Calculated properties

According to PBEsol, a (112̄0)-oriented surface of Ru₂Ni₂Cu₃ (space group R3m) (thickness t = 3.9 Å) has a density of states N(E) averaged over approximately E_F ± 0.2 eV of 1.298 states/eV per atom and a spin polarization near E_F of -19.37 %.